First-principles data

Bi$_2$PdSr [I4/mmm], no spin by DFT (r2SCAN) => mean atomic volume 29 Å³/atom
MnMoSb$_2$ [P-3m1] by r2SCAN+rVV10 => mass density 7.63 g/cm3, E$_{compound}$ − E$_{competing}$ phases 145 meV/atom, crystal binding energy relative to isolated atoms 3.75 eV per atom, Fermi-level density of states 0.44 per eV per atom
Ti$_5$NiMg$_2$N$_8$ [R-3m] by DFT (r2SCAN) => maximum on-site magnetic moment 1.47 Bohr magnetons, net magnetization 0.00 T, unsigned degree of spin polarisation at E$_F$ 0.00 %, energy advantage of parallel spin alignment over the best alternative arrangement -29 meV per magnetic atom
Pd$_9$Ni$_2$MgTe$_2$ [P4/mmm] by DFT (PBEsol) => mass density 10.05 g/cm3, E$_{compound}$ − E$_{competing}$ phases 72 meV/atom, Fermi-level density of states 1.04 per eV per atom
PbHgSr$_2$ [P4/mmm] by DFT (r2SCAN) => mass density 7.31 g/cm3, E$_{compound}$ − E$_{competing}$ phases 56 meV/atom, crystal binding energy relative to isolated atoms 2.38 eV per atom, Fermi-level density of states 0.40 per eV per atom
NiBe2 [P63/mmc] by DFT (r2SCAN) => compression modulus 173 GPa
VBi$_2$O$_4$ [C2/c] by r2SCAN+U+rVV10 => mass density 7.60 g/cm3, E$_{compound}$ − E$_{competing}$ phases 52 meV/atom, Fermi-level density of states 0.02 per eV per atom
CoCr$_2$VAs$_3$ [C2/m] by r2SCAN+rVV10 => net magnetization 0.7 μB per atom